DFT results

compound	method	remark	Γex per path for step descent at 25 °C [s⁻¹]	Γex per path for step descent at 100 °C [s⁻¹]	Γex per path for step descent at 250 °C [s⁻¹]	Γex per path for step descent at 400 °C [s⁻¹]
a single Mo adatom at a close-packed step of Rh(100)	transition-state theory on RPBE with PBEsol's prefactor	the same calculation in r2SCAN+rVV10 missed its lab check on barriers; the prefactor is assumed, and may be tenfold off	70000	2.4e+06	1.3e+08	1.2e+09
Al/Cu(111) (single adatom, B step, triangular microfacet)	transition-state theory on r2SCAN+rVV10	this method missed its lab check on barriers; the adatom is metastable, as it's lower once it enters or rearranges the surface; the prefactor is assumed, and may be tenfold off; only a scale, as the barrier is under 3 kT	2.2e+11	3.6e+11	6.3e+11	8.7e+11